DFT results

At the DFT (PBEsol) level, a Mn_Mo center in cubic Nb3Mo (#225) (1 in 8) shows a substitution energy of 0.27 eV. According to r2SCAN+D3(BJ)+SOC, a Zr_Pt^{×} center (next to 3 Se and 3 Te) in trigonal ZrPt2Se4Te2 (#156) (36-atom cell, from the pure elements) (remark: doubtful: it includes the strain energy of another functional's geometry) has a formation energy E_f of -1.67 eV. According to DFT (PBEsol), Pd2NiPt3Si4 (Amm2) has a N(E) within ~0.4 eV of EF of 0.181 states/eV per atom, a Voigt–Reuss–Hill shear modulus of 47.73 GPa, an E_VRH of 133.0 GPa, a maximum zone-centre vibrational frequency of the computational cell of 432.1 cm⁻¹, an enthalpy of mixing ΔH_mix from the P4/mbm end members PdNi2Si2 and PdPt2Si2 of 14.05 meV/atom and a ν_VRH of 0.393. According to r2SCAN meta-GGA, Ta substituting for Sc (next to 7 Ga) in Sc4PdGa3 (Pmm2) (1 in 16) has a N(E) within ~0.4 eV of EF of 0.700 states/eV per atom. According to r2SCAN meta-GGA, Zn substituting for Al in Hf2PtAl2 (P4/mbm) (1 in 16) has a lattice parameter along the a axis of 6.434 Å, a lattice constant c of 4.276 Å, a mean distance between the dopant and its 9 nearest neighbours of 2.717 Å and a lattice volume change on a per-atom basis of -0.177 %. At the EV93 level, an orthorhombic MgNi2H3(1 1 0) slab (#64) (9.9 Å film) shows a N(E) within ~0.2 eV of EF of 0.270 states/eV per atom. At the HSE06 hybrid DFT level, a tetragonal LaRh2P2(1 0 0) slab (#129) (8.3 Å film) shows a calculated bandgap of 0.00 eV. At the r2SCAN meta-GGA level, the (010) surface of InGaTe3 (Cc) (6.4 Å film) shows an EA of 4.51 eV. According to PBEsol+DMFT, hexagonal Ti2Cu3Al (#194) has a long-time d-shell moment in the paramagnet (maximum over sites) of 0.712 Bohr magnetons and a maximum instantaneous local moment of a d shell of 1.763 Bohr magnetons. According to DFT (PBEsol), cubic TiNbV4 (#216) has a N(E) within ~0.4 eV of EF of 1.574 states/eV per atom. According to DFT (PBEsol), tetragonal La2YNi2B2N3 (#139) has a N(E) within ~0.4 eV of EF of 0.388 states/eV per atom. According to DFT (PBEsol), an Al_Cu^{×} center (next to 8 Pt and 4 Ru) in tetragonal RuPt4Cu2Al (#123) (32-atom cell) has a N(E) within ~0.4 eV of EF of 0.906 states/eV per atom. According to HISS, a Li_Zn center in tetragonal Sr2MgZn (#123) (10% Li) has a N(E) within ~0.4 eV of EF of 0.709 states/eV per atom. At the r2SCAN meta-GGA level, a tetragonal Pd5Au4Bi(1 1 0) slab (#123) (9.5 Å film) shows a N(E) within ~0.2 eV of EF of 0.493 states/eV per atom. According to r2SCAN meta-GGA, a W_Nb center in rhombohedral CrTa2NbC4 (#160) (1 in 4) has a lattice parameter along the a axis of 3.134 Å, a lattice constant c of 29.94 Å, a mean distance between the dopant and its 6 nearest neighbours of 2.194 Å and a lattice volume change on a per-atom basis of -0.531 %. At the r2SCAN+rVV10 level, a tetragonal Cu5Al4(1 1 0) slab (#139) (11.1 Å film) shows a surface energy of 1.73 J m-2. At the PBE0 level, a Cr_Nb center in pyrochlore calcium pyroniobate (1 in 8) shows a total spin magnetic moment of the cell of 1 Bohr magnetons. According to r2SCAN meta-GGA, orthorhombic HfVMo14 (#65) has a lattice parameter along the a axis of 6.322 Å, a b-axis lattice constant of 8.954 Å and a lattice constant c of 8.908 Å. According to r2SCAN+D3(BJ)-ATM, an orthorhombic Ta2Ti3C5(0 0 1) slab (#71) (7.7 Å film) has a N(E) within ~0.2 eV of EF of 0.333 states/eV per atom. According to BEEF-vdW, a hexagonal CaZnGe(10-10) slab (#189) (11.9 Å film) (remark: doubtful: it includes the strain energy of another functional's geometry) has a surface energy of 0.96 J m-2. According to DFT (PBEsol), a Cu_In center in cubic Ni3In (#221) (1 in 8) has a N(E) within ~0.4 eV of EF of 1.181 states/eV per atom, a spin polarization near the Fermi level of -32.01 %, a total spin magnetic moment of the cell of 6.859 Bohr magnetons and a maximum local spin moment of 0.350 Bohr magnetons. According to r2SCAN meta-GGA, monoclinic Nb4Se3S3 (#6) has a N(E) within ~0.4 eV of EF of 0.462 states/eV per atom, a Voigt–Reuss–Hill shear modulus of 45.41 GPa, an E_VRH of 113.9 GPa, a ν_VRH of 0.254, a speed of sound (longitudinal, polycrystalline) of 4.788 km s⁻¹ and a transverse elastic wave velocity in the polycrystal of 2.748 km s⁻¹. At the HSE06 hybrid DFT level, a Na_Ca center in monoclinic CaFeO2Cl (#12) (1 in 6) (remark: not the ground state) shows a calculated HOMO-LUMO gap of 0.939 eV, a total spin magnetic moment of the cell of 29 Bohr magnetons and a maximum local spin moment of 4.181 Bohr magnetons. According to HSE06 hybrid DFT, monoclinic Pb2Cd2S3Te (#6) has a calculated widest DOS gap near the Fermi level EF of 1.638 eV and a calculated HOMO-LUMO gap of 1.638 eV.